10 µm thick 2H-BP layer with a doping concentration of 2 × 10¹⁵ cm⁻³ | PBE bands corrected to HSE06 with PBE electron-phonon scattering, in an energy-diffusion equation | E(α_n = 10⁴ cm⁻¹) 1.14 MV/cm